First-principles data

formula  system  theory  remark  Fermi-referenced Ir 4f7/2 XPS binding energy calibrated to a single measured peak [eV]  binding energy offset of the iridium 4f7/2 photoemission peak from the substrate's own peak [eV]
Ir(111) (clean surface)  surface Ir atom (bonded to 9 Ir, and to Al of the adsorbate; level with the adsorbate-free surface's top heavy atom) beside intact adsorbed AlEt3, adsorbed at an areal density of 0.98/nm²  PBEsol ΔSCF on r2SCAN+rVV10 geometries  its lab check passed, but had no case like this; partly dissociated, with a bond stretched by over 18%  60.29  -0.51